Computed values

According to rVV10, C₁₄H₄S₁₂ (space group P2₁) (-1.6% uniaxial strain along [100]) has an energy relative to the unstrained cell of 0.332 meV/atom and a uniaxial stress, positive in tension of -0.440 GPa.
At the Stillinger-Weber (force field) level, Cd₅Hg₂STe₆ (space group Cm) (+2.4% biaxial strain in the (001) plane) shows an energy relative to the unstrained cell of 7.949 meV/atom and a mean in-plane stress, positive in tension of 1.605 GPa.